Simulation summary

Pb4SSe2Te (space group R3m), -1.5% biaxial strain in the (11-20) plane
functional: HSE
unit-cell edge length c: 42.36 Å
ρ_calc: 8.124 g/cm^3
mean distance to the closest neighbouring atom: 3.024 Å
min. S–1NN distance: 2.952 Å
longest S–neighbour distance in the first coordination sphere: 3.016 Å
lattice strain Δd/d0 of the (11-20) planes: 1.116 %